Calculations on the Sn$_{\mathrm{i}}$ defect in cubic cobalt disilicide (space group Fm-3m, no. 225) with RPBE (remark: not checked against measurements; may not be converged with the cell's size) yield a formation energy relative to that of Sn's most stable site (extreme Co-rich limit, where a native defect costs no energy) of 3.84 eV, a formation energy relative to that of Sn's most stable site (extreme Si-rich limit, where a native defect costs no energy) of 3.38 eV and a formation energy relative to that of Sn's most stable site (chemical potentials midway between their two extremes) of 3.61 eV.

Calculations on a pair of neutral K and In atoms in vacuum (lowest-energy electronic solution found, vs. two non-interacting atoms) with scalar-relativistic ωB97M-V (remark: not checked against measurements) yield an interaction energy (1.2 Å apart) of 69.89 eV, an interaction energy (1.3 Å apart) of 48.68 eV, an interaction energy (1.4 Å apart) of 34.03 eV, an interaction energy (1.5 Å apart) of 23.91 eV, an interaction energy (1.6 Å apart) of 16.91 eV and an interaction energy (1.8 Å apart) of 8.636 eV.

With r²SCAN+rVV10, we obtain for an O dangling bond (backed by one Hf) near the interface of amorphous HfO2 on monolayer MoS2 (2.0 Å into the amorphous HfO2 from interface 1) (remark: one site in one model; the same calculation in HSE06 missed its lab check) an effective correlation energy U (charge 0) of 0.30 eV.

With r²SCAN on r²SCAN+rVV10 geometries, we obtain for a Si atom (in C7H9O2Si; bonded to 2 O and C, and to O of the surface) of the adsorbed product of the step O-SiPh(OMe)2* + H2O → O-SiPh(OH)(OMe)* + MeOH (earlier: SiPh(OMe)3 binds at O-H and loses OMe as MeOH) on α-cristobalite SiO$_2$(101) surface with 4.9 single silanol groups per nm² (surface concentration Γ = 0.61 nm⁻²) (remark: the product may have lower forms) a Bader charge of Si (ground state) of 3.10 e, a Bader charge of Si (with the core hole, counting its charge) of 2.93 e and an adsorbate's gain of Bader electrons with the core hole (which overstates the charge transfer) of 0.21.

Calculations on intact Si–Si bond close to the Si$_4$O$_5$N$_2$/Si(001) interface (0.1 Å into the amorphous Si4O5N2 from interface 2, total charge 0, reaction: Si-Si + H2 → Si-H + H-Si) with HSE06 (remark: one path at one site in one model; not checked against measurements) yield an energy of the initial state relative to the neutral site alone and H2 in the gas of 0.29 eV and an energy of the final state relative to the neutral site alone and H2 in the gas of 1.35 eV.

With LAK on r²SCAN geometries, we obtain for a Zn atom (bonded to 4 O; 3.00 Å from the defect) at an O vacancy holding one H (charge -1; as H on metal; the missing O was bonded to 3 Ga; nearest metals Ga at 1.8 Å, Ga at 2.4 Å, Ga at 2.5 Å, Ga at 2.6 Å and Zn at 3.0 Å) in amorphous Ga-Zn oxide (Ga:Zn = 2:1) (remark: such values missed their lab check; a learned potential made the glass; metals trap two of the electrons, and in HSE06 such forms are almost never as stable as charge +1) a quadrupole coupling C_Q of ⁶⁷Zn of -16.6 MHz.

Calculations on the reaction AsH3(g) → AsH2* + H* (dissociative adsorption) at the two atoms of one dimer (bare Si and bare Si) on clean Si(001)-(2×1) with one P atom in the nearest equivalent top-layer site not bonded to the reaction site (surface supercell of 2.36 nm²) with rev-vdW-DF2//r²SCAN+rVV10 (remark: not checked against measurements) yield a reaction energy (from the separated reactants to the product) of -2.33 eV.

Calculations on a C atom (in C12H30HfN3; bonded to 2 H, N and C; one of 6 alike) of the adsorbed product of the step O-H* + Hf(NEt2)4 → O-Hf(NEt2)3* + HNEt2 on hydroxyl-terminated α-Al$_2$O$_3$(0001) at a bridging OH coverage of 15.3 nm⁻² (surface concentration Γ = 0.73 nm⁻²) with PBEsol ΔSCF on r²SCAN+rVV10 geometries (remark: not checked against measurements; the product may have lower forms) yield a core-level C 1s binding-energy shift (relative to C bonded to 2 H, N and C in gaseous Hf(NEt2)4) of -1.42 eV.